r²SCAN predicts that Cs2HfF4Br2 in C2/m (remark: doubtful) has a harmonic average of the effective mass of holes over crystal directions of 4.325 m0.
GGA-PBEsol predicts that Ta2YLaO8 in P2/c (2 + 2 superlattice) has a harmonic average of the effective mass of holes over crystal directions of 2.140 m0.